Calculated properties

When nitrogen on the silicon sublattice at the (001) stacking fault in orthorhombic titanium disilicide (Fddd, No. 70) (shift vector 1/4[110], axes chosen so that b is shortest, a intermediate and c longest) is calculated with r²SCAN, the nitrogen Bader net charge at the nearest site to the fault plane is -1.62 e, the d_min(N–X) at the site nearest the fault plane, X = any neighboring atom is 1.903 Å, the Bader charge on N in the bulk-like region far from the fault is -1.84 e, the N nearest-neighbour distance far from the fault plane is 1.934 Å and the defect relaxation volume away from the fault, in the bulk-like region is -4.2 Å3.
When the gas-phase dissociative electron attachment e⁻ + IrCp(C2H4)2 → Ir(C2H4)2⁻ + Cp is calculated with ωB97M-V//ωB97X-D3(BJ) (remark: not checked against measurements), the thermochemical threshold E_th(0 K) is 3.05 eV.
We ran r2SCAN with HSE06 band edges on interstitial Si in zinc-blende BP (F-43m) (remark: a lower state may be missing; an unsure finite-size correction) and found that its (0/+2) CTL above the VBM is 0.85 eV and its (0/+2) CTL below the CBM is 1.11 eV.
We ran rev-vdW-DF2 on AlCl* → Al* + Cl* on Cu(111) (remark: this method puts whole depositions too far uphill) and found that its ΔE_rxn (species adsorbed separately) is 0.86 eV.
We ran r2SCAN+rVV10 on monoclinic (P21/c) HfO2 with uncompensated vacancies on 1.56% of the O sites (clamped to the polar phase's (111) plane at +2% biaxial strain, in its own lowest orientation, Hf32O63 cell) (remark: not checked against measurements) and found that its shortest pseudocubic lattice parameter is 4.929 Å, its intermediate edge length of the pseudocubic cell is 5.084 Å and its longest pseudocubic lattice parameter is 5.301 Å.
When the formation of the YFCl⁺/Cl⁻ ion pair in electron collisions with free YFCl2 molecules is calculated with B2GP-PLYP-D3(BJ)//ωB97X-D3(BJ) (remark: not checked against measurements), the thermochemical threshold E_th(0 K) is 8.30 eV.
We ran HSE06 on r2SCAN geometries on an O atom (bonded to 1 In, 1 Ga and 1 Zn; 3.10 Å from the defect) at interstitial H (charge +1; as a hydroxyl; nearest metals Zn at 2.5 Å, Zn at 2.5 Å, In at 2.8 Å, Zn at 3.4 Å and In at 3.5 Å) in amorphous InGaZnO4 of low density (5.53 g/cm³) (remark: such values missed their lab check; a learned potential made the glass) and found that its C_Q(¹⁷O) is 4.87 MHz.
We ran r²SCAN on the hcp Ru(0001) / 3.5 N atoms per nm² / hcp Ru(0001) junction (listed from the bottom up, close-packed rows parallel) (remark: this method missed its lab check; an idealized interface) and found that its W_sep,min is 4.23 J/m².
We ran r2SCAN+rVV10 on SiMe3(NH2) adsorbed on α-cristobalite SiO2(101) with 4.9 single silanols per nm² (molecular adsorption, coverage 0.61 nm⁻²) and found that its shortest H-bond distance r(H···N), surface O-H donor is 1.61 Å, its largest Si-N bond length change upon adsorption is 0.044 Å, its largest N-H bond length change upon adsorption is 0.011 Å and its largest Si-C bond length change upon adsorption is -0.010 Å.
We ran PBEsol on polar orthorhombic (Pca21) ZrO2 with Lu on 6.25% of the cation sites and Ta on 6.25% of the cation sites (stress-free, one quasi-random Zr28Lu2Ta2O64 cell, single domain, axis 1 the long one and 3 along the polarization as counted from fluorite) (remark: not checked against measurements) and found that its 33 component of the piezoelectric stress tensor e is -1.52 C/m², its 31 component of the piezoelectric stress tensor e is -1.63 C/m², its 32 component of the piezoelectric stress tensor e is -1.72 C/m², its 15 component of the piezoelectric stress tensor e is -0.25 C/m² and its 24 component of the piezoelectric stress tensor e is 0.79 C/m².
When the reaction HfCl4 → HfCl3* + Cl* at a full inhibitor layer of aniline (bound by aniline → aniline*; 1.8 per nm²) on pristine Pt(111) (lateral cell area 1.67 nm², under 10 Pa of gas) is calculated with transition-state theory on optB88-vdW//r2SCAN+rVV10 (remark: not checked against measurements; from a constrained structure, not a true saddle; the top may be a constrained point on the way into the layer; with estimated vibrations), the Arrhenius activation energy E_a with the adsorbed state as initial state, T = 250 °C is 0.47 eV, the log10 of the forward rate constant from the adsorbed state (s⁻¹) at 250 °C is 9.0, the log10(k_rev/s⁻¹) at 250 °C is 4.2 and the base-10 logarithm of the per-site forward rate in s⁻¹ at 250 °C, assuming no reverse reaction is 4.1.
When an S atom (in F3S; bonded to 3 F, and to Si of the surface) of reacted SF6 (split into F3S (on Si) and 3 × F (on Si)) on clean (100) surface of silicon with p(2×2) ordering of buckled dimers (θ = 0.85 nm⁻²) is calculated with r2SCAN on r2SCAN+rVV10 geometries (remark: other products may be lower; less sure, as electrons probably drifted into a level that the hole pulls down), the Q_Bader of S (final state, incl. core-hole charge) is 1.02 e and the Bader electrons gained by the adsorbate upon core-hole creation (overestimates the charge transfer) is 0.54.
We ran RPBE//r2SCAN+rVV10 on the reaction PH3(g) → PH2* + H* (dissociative adsorption) at the two atoms of one dimer (bare Si and bare Si) on clean Si0.5Ge0.5(001)-2×1, strained to the lattice of Si (−2.0%) (2.36 nm² cell) (remark: r2SCAN+rVV10 missed its lab check on barriers; one random arrangement of the alloy) and found that its activation energy with respect to the adsorbed reactant is 0.83 eV, its ΔE‡ measured from the infinitely separated reactants is 0.10 eV and its reverse activation barrier E_a(rev) is 1.71 eV.
When a Zn atom (bonded to 3 O; to 4 O without the defect; 2.39 Å from the defect) at an O vacancy holding one H (charge +1; as H on metal; the missing O was bonded to 4 Zn; nearest metals Zn at 1.7 Å, Zn at 2.0 Å, Zn at 2.4 Å, Zn at 2.6 Å and Zn at 3.4 Å) in amorphous InZnO_x (In/Zn = 1/3) is calculated with r²SCAN (remark: such values missed their lab check; a learned potential made the glass; includes a lasting rearrangement of the glass), the zinc-67 quadrupolar coupling C_Q is 49.8 MHz and the asymmetry parameter η of the electric field gradient tensor is 0.09.
We ran PBEsol on the 90° head-to-tail DW on (101) in o-HfO2 (Pca2_1) (a twin that exchanges a and c, by the operation (c,-b,a)) (remark: not checked against measurements) and found that its wall energy is 604.8 mJ/m², its barrier for rigid one-step wall motion, O staying in its cation tetrahedron is 82.1 mJ/m² and its ΔP across the wall (O staying in its cation tetrahedron) is 75.5 μC cm⁻².
When surface decomposition of Ni(CH2CHCH2)* to Ni(CH2CHCH)* + H* on the Si termination of NiSi2(111) is calculated with rev-vdW-DF2 (remark: this method missed its lab check; the barrier may be too low, as DFT didn't follow the whole path), the forward activation barrier from the adsorbed reactant is 1.89 eV.
When the isolated neutral C–Hf diatomic system (lowest state found, E(AB) − E(A) − E(B)) is calculated with scalar-relativistic LDA (remark: not checked against measurements), the V(r = 0.2 Å) is 6927.1 eV, the V(r = 0.25 Å) is 4202.1 eV, the V(r = 0.3 Å) is 2731.4 eV, the V(r = 0.35 Å) is 1842.2 eV, the V(r = 0.4 Å) is 1272.3 eV and the V(r = 0.45 Å) is 900.1 eV.
When an O vacancy near the interface of amorphous HfO2 on amorphous InGaZn4O7 (6.6 Å into the amorphous InGaZn4O7 from interface 2, at a site bonded to 1 Ga + 1 In + 2 Zn) is calculated with r²SCAN (remark: one site in one model; a lower structure may be missing; the same calculation in HSE06 missed its lab check), the effective U for charge state +1 is -1.11 eV.
We ran rev-vdW-DF2//r2SCAN+rVV10 on the reaction MoO2Cl2 → MoO2Cl* + Cl* at a full inhibitor layer of 1,3-dimethylimidazol-2-ylidene (bound by IMe → C5H7N2* + ½ H2; 3.4 per nm²), less one molecule per cell, on bare (100) face of TiN (surface cell area 1.78 nm²) (remark: not checked against measurements; its electronic state is in doubt) and found that its transition-state level, with the zero of energy at the separated reactants is -3.05 eV, its energy barrier with respect to the adsorbed state is 1.01 eV, its transition-state destabilization by the inhibitor (positive if raised), inhibited minus uninhibited surface at their respective best sites is 0.20 eV and its reaction energy from the separated reactants to the adsorbed products is -3.30 eV.
We ran r²SCAN on N in an interstitial site at the Al3Sc(111)–Ru(0001) coincidence boundary (energetically most stable site, one solute per 0.87 nm², matched 3:13 in surface cells, 16.1° rotated, Ru at 2.7% and 2.7% strain) (remark: an idealized interface, with no sites tried inside the Ru) and found that its nearest Al neighbor distance of the N solute is 1.98 Å, its nearest Sc neighbor distance of the N solute is 2.16 Å, its Bader charge on the N solute atom is -2.65 e and its N solute Voronoi volume is 8.9 Å3.
We ran HSE06 ΔSCF on r2SCAN+rVV10 geometries on an S atom (bonded to 2 H, and to Al of the surface; donating an H bond to O) of intact adsorbed H2S on clean α-Al2O3(0001) surface (θ = 0.73 nm⁻²) (remark: its lab check passed, but had no case like this; at best metastable, as a reacted form is lower) and found that its S 2p3/2 binding energy (referenced to the vacuum level of the adsorbate-free surface, calibrated to one measured line) is 170.06 eV.
We ran r2SCAN-D4//ωB97X-D3(BJ) on the gas-phase dissociative ionization e⁻ + SeHPh → SePh⁺ + H + 2 e⁻ (remark: not checked against measurements) and found that its thermochemical threshold E_th(0 K) is 11.09 eV.
When anatase TiO2 with 1 In for Ti and 1 interstitial H in 8 formula units (lowest arrangement found, stress-free) is calculated with PBEsol (remark: the same calculation in r2SCAN+rVV10 missed its lab check; these methods wrongly put other TiO2 phases below rutile), the total energy referenced to the rutile polymorph is -11.3 meV per formula unit.
We ran r²SCAN on an O atom (bonded to 1 Ga and 3 Zn; 2.73 Å from the defect) at interstitial H (charge +1; as a hydroxyl; nearest metals Ga at 2.4 Å, Zn at 2.4 Å, Zn at 2.4 Å, Zn at 2.7 Å and Zn at 2.9 Å) in amorphous GaZnO_x (Ga/Zn = 1/2) (remark: such values missed their lab check; a learned potential made the glass; includes a lasting rearrangement of the glass) and found that its C_Q(¹⁷O) is 3.55 MHz and its asymmetry parameter η of the electric field gradient tensor is 0.81.